Calculated properties

* Pt₄Ni₃Ga (100) surface in #139, slab thickness = 5.8 Å: DFT-r2SCAN (remark: doubtful) surface energy 2.08 J/m²
* L12 ScRh₃ (311) surface, slab thickness = 3.5 Å: r2SCAN+rVV10 surface energy 2.67 J/m²
* Pb₂SO₄F₂ (001) surface in #15, slab thickness = 4.1 Å: MACE-MPA-0 (machine-learned potential) surface energy 0.24 J/m²
* GaAl₂N₂P (112̄0) surface in #156, slab thickness = 5.0 Å: DFT-HSE06 (remark: doubtful: it includes the strain energy of another functional's geometry) surface energy 1.03 J/m²
* RhCu₂In (100) surface in #119, slab thickness = 7.8 Å: r2SCAN+SOC (remark: doubtful: it includes the strain energy of another functional's geometry) surface energy 1.56 J/m²
* SrZn2 in P6/mmm, (11-20) surface, 11.1 Å film: r2SCAN+SOC (remark: doubtful: it includes the strain energy of another functional's geometry) surface energy 0.83 J/m²
* YTaN₂ (010) surface in #62, slab thickness = 4.8 Å: DFT-HSE06 (remark: doubtful: it includes the strain energy of another functional's geometry) surface energy 2.10 J/m²
* Mn₂FeAs (110) surface in #216, slab thickness = 4.0 Å: PBEsol+SOC surface energy 2.00 J/m²
* barium hexaboride (BaB₆) in #221, (311) facet, slab thickness = 3.8 Å: r2SCAN+rVV10+SOC (remark: doubtful: it includes the strain energy of another functional's geometry) surface energy 2.13 J/m²
* SrAg₂GeS₄ (110) surface in #31, slab thickness = 10.6 Å: DFT-HSE06 surface energy 0.23 J/m²
* ZrIrP (101̄0) surface in #189, slab thickness = 11.0 Å: DFT-HSE06 (remark: doubtful: it includes the strain energy of another functional's geometry) surface energy 2.13 J/m²
* NbSe₄ (100) surface in #124, slab thickness = 5.9 Å: DFT-HSE06 (remark: doubtful: it includes the strain energy of another functional's geometry) surface energy -0.05 J/m²
* BaCu₂P₂ (100) surface in #129, slab thickness = 6.3 Å: DFT-r2SCAN surface energy 0.75 J/m²
* TaNb₆Co₆ (101̄1) surface in #166, slab thickness = 8.4 Å: DFT-PBEsol surface energy 3.11 J/m²
* Sc₃BiTe₂ (110) surface in #139, slab thickness = 11.7 Å: r2SCAN+SOC (remark: doubtful: it includes the strain energy of another functional's geometry) surface energy 0.35 J/m²
* Mg₃HfAu₄ (110) surface in #123, slab thickness = 11.4 Å: DFT-PBEsol surface energy 1.15 J/m²
* Sc₄AsTe₃ (100) surface in #139, slab thickness = 11.4 Å: DFT-HSE06 (remark: doubtful: it includes the strain energy of another functional's geometry) surface energy 0.37 J/m²
* CaHg₂ (112̄0) surface in #191, slab thickness = 4.9 Å: r2SCAN+D3(BJ)-ATM+SOC surface energy 0.90 J/m²
* V₂Mo₁₃ (100) surface in #2, slab thickness = 10.2 Å: PET-OMAD-S (machine-learned potential) surface energy 3.33 J/m²
* AgCd2AlO4 in I-42m, (100) surface, 7.6 Å film: MACE-MPA-0 (machine-learned potential) surface energy 1.03 J/m²
* Pd₃Au₃Cu₂ (100) surface in #71, slab thickness = 9.8 Å: r2SCAN+SOC (remark: doubtful: it includes the strain energy of another functional's geometry) surface energy 1.60 J/m²
* Rb₂AgTaS₄ (010) surface in #70, slab thickness = 16.9 Å: PET-OMAD-S (machine-learned potential) surface energy 0.22 J/m²
* Rb₂SrSnTe₄ (001) surface in #121, slab thickness = 11.9 Å: PET-OMat-S (machine-learned potential) surface energy 0.37 J/m²
* Ag₂SiAs₂ (110) surface in #122, slab thickness = 14.4 Å: r2SCAN+D3(BJ)-ATM (remark: doubtful: it includes the strain energy of another functional's geometry) surface energy 0.66 J/m²